## Mg2HfN2 [P-3m1], compare: mixture
RPBE against the same mixture relaxed again results
ΔE_RPBE vs. competing-phase mixture: 91 meV atom⁻¹